{"formula": "ZrPt2", "sg": "#71", "xc": "SevenNet-0 (machine-learned potential)", "bulk elastic modulus [GPa]": 168}
{"formula": "W3MoSe4Te4", "sg": "Pm", "case": "-1.5% biaxial strain in the (001) plane", "xc": "r²SCAN+rVV10", "calculated E_g [eV]": 0.0}
{"formula": "rosiaite-type NiSb2O6", "case": "at 1.5 GPa", "xc": "HSE", "net magnetic moment μ [μB/atom]": 0.2}
{"formula": "TaSnPtS6", "sg": "#156", "xc": "rev-vdW-DF2", "average DOS within approximately ±0.2 eV of the Fermi level [states/eV per atom]": 0.238}